Simulation summary

| formula | symmetry | system | theory | remark | result |
|---|---|---|---|---|---|
| AlB2-type MgB2 | P6/mmm | F substituting for B, 1 in 48 | HSE06 | - | N(E) within ~0.4 eV of EF 0.139 states/eV per atom |
| tetragonal RuCu3Zn4 | P4/mmm | point defect Ag_Zn, 1 in every 16 substituted | r²SCAN+SOC | - | N(E) within ~0.4 eV of EF 0.336 states/eV per atom |
| hexagonal Ti3Se4 | P63/m | - | LDA | - | N(E) within ~0.4 eV of EF 0.616 states/eV per atom |
| Sc2SnAs | R-3m | neutral Sc-on-Sn antisite, 28-atom cell | HSE12s | - | N(E) within ~0.4 eV of EF 0.436 states/eV per atom |
| cubic CrAl7 | Fm-3m | - | HSE06 | - | N(E) within ~0.4 eV of EF 0.319 states/eV per atom; spin polarization P close to the Fermi level 3.53 %; maximum site-projected spin moment 3.728 Bohr magnetons |
| trigonal Hf2TaS4Se2 | P-3m1 | point defect Te_S (site 1 of 2), x_Te = 6.25% | LDA | doubtful: the k-mesh, or the interpolation on it, may be too coarse | N(E) within ~0.4 eV of EF 0.274 states/eV per atom |
| tetragonal Fe9PtNi2 | P4/mmm | point defect Cu_Fe (next to 8 Fe), 1 in every 18 substituted | PBEsol | - | N(E) within ~0.4 eV of EF 1.335 states/eV per atom; spin polarization P close to the Fermi level -6.33 %; maximum site-projected spin moment 2.551 Bohr magnetons |
| trigonal HfZr2B6 | P-31m | neutral point defect Vac_Zr, 27-site supercell | HISS | - | N(E) within ~0.4 eV of EF 0.145 states/eV per atom |
| hexagonal NbMo3S4Se4 | P-6m2 | - | optB88-vdW | - | N(E) within ~0.4 eV of EF 0.225 states/eV per atom |
| hexagonal YCu4Ga6 | P-6m2 | point defect Al_Ga (12-fold site), 1 in every 18 substituted | MS0 | - | N(E) within ~0.4 eV of EF 0.306 states/eV per atom |
| orthorhombic Si4C | Imm2 | point defect Ga_Si (site 2 of 5), 1 in every 40 substituted | BEEF-vdW | - | N(E) within ~0.4 eV of EF 0.086 states/eV per atom |
| parkerite-type Ni3Bi2Se2 | - | - | TM | - | N(E) within ~0.4 eV of EF 0.359 states/eV per atom |
| Ta5NbW3Ru3 | Pm | neutral W vacancy (site 3 of 3), 24-atom cell | HSE06 | doubtful: the average over energy may be far from the value at the Fermi level itself, and can even change the other way | N(E) within ~0.4 eV of EF 0.280 states/eV per atom |
| triclinic Hf3Zr4CN6 | P1 | neutral point defect Vac_N (site 1 of 6), 28-site supercell | HSE12s+SOC | - | N(E) within ~0.4 eV of EF 0.269 states/eV per atom |
| monoclinic Ba2YS3 | C2/m | - | r2SCAN | - | N(E) within ~0.4 eV of EF 0.315 states/eV per atom |
| orthorhombic TaMoRhCo | Fmmm | - | HSE06 | - | N(E) within ~0.4 eV of EF 0.623 states/eV per atom; G_VRH 94.19 GPa; modulus of elasticity (Hill average) 253.2 GPa; Γ-point frequency of the computational cell's topmost phonon branch 268.8 cm⁻¹; VRH Poisson's ratio 0.344; aggregate compressional wave velocity VP 5.524 km/s |
| hexagonal Ti2Sn | P63/mmc | point defect W_Ti (11-fold site), 1 in every 24 substituted | r2SCAN | - | N(E) within ~0.4 eV of EF 0.873 states/eV per atom |
| Sn2Si7C | R3m | neutral Sn vacancy (next to 3 C and 1 Si), 40-atom cell | PBEsol | - | N(E) within ~0.4 eV of EF 0.179 states/eV per atom |
| tetragonal Pt5GaP | P4/mmm | point defect Ag_Ga, 1 in every 4 substituted | PBEsol | - | N(E) within ~0.4 eV of EF 0.360 states/eV per atom |
| rhombohedral perovskite LaCuO3 | - | - | HISS | - | N(E) within ~0.4 eV of EF 0.169 states/eV per atom |
| monoclinic HfTi4C2N3 | C2/m | - | HISS | - | N(E) within ~0.4 eV of EF 0.244 states/eV per atom |
| trigonal HfWSi2C4 | P3m1 | point defect Ge_C (next to 4 Si), 1 in every 16 substituted | PBEsol | - | N(E) within ~0.4 eV of EF 0.362 states/eV per atom |
| tetragonal Mg2ScPd3 | P4/mmm | neutral point defect Pd_Mg, 24-site supercell | LDA | - | N(E) within ~0.4 eV of EF 0.443 states/eV per atom |
| Ba2SrAg | Pnma | - | BLYP | - | N(E) within ~0.4 eV of EF 1.045 states/eV per atom |
| Hf3Si | Pm-3n | Ge substituting for Si, 12.5% Ge | PBEsol | - | N(E) within ~0.4 eV of EF 1.066 states/eV per atom |
| tetragonal AgCu2SbTe4 | I-42m | point defect Bi_Te, 1 in every 20 substituted | r²SCAN+SOC | - | N(E) within ~0.4 eV of EF 0.297 states/eV per atom |
| tetragonal La2Pt2In | P4/mbm | - | r²SCAN-L | - | N(E) within ~0.4 eV of EF 0.642 states/eV per atom |
| triclinic Ge5Si5C2 | P1 | point defect Ga_Si (site 5 of 5), 1 in every 10 substituted | vdW-DF2 | - | N(E) within ~0.4 eV of EF 0.127 states/eV per atom |
| SrCo2Ga2 | I4/mmm | neutral Co vacancy, 25-atom cell | HSE03 | - | N(E) within ~0.4 eV of EF 0.417 states/eV per atom |
| Sr4BiTe3 | Pm-3m | I substituting for Te, 1 in 12 | HSE06 | - | N(E) within ~0.4 eV of EF 0.431 states/eV per atom |
| VPd3 | Pm-3m | - | HSEsol | not the ground state; doubtful: the run may have ended in a false, metastable or unconverged electronic or spin state | N(E) within ~0.4 eV of EF 0.717 states/eV per atom; spin polarization P close to the Fermi level 45.74 %; maximum site-projected spin moment 2.002 Bohr magnetons |
| cubic Ca3Ni4Si4 | I-43m | - | rMS-RPBEl | - | N(E) within ~0.4 eV of EF 0.511 states/eV per atom |